Task: estimate the ωB97X-D3(BJ) result for the bimolecular gas-phase insertion step SiCl₂ + IrCl₃ → Ir(SiCl₃)Cl₂.
Answer: Hirshfeld charge at the Ir center of the product 0.18 e and Hirshfeld charge at the Si center of the product 0.27 e